Computed values

- Sc3In3Ga2N8 in P2/m, ε_biax = -1.2% in the (010) plane: r2SCAN strain-induced change in total energy 4.391 meV per atom, mean in-plane stress (negative in compression) -5.241 GPa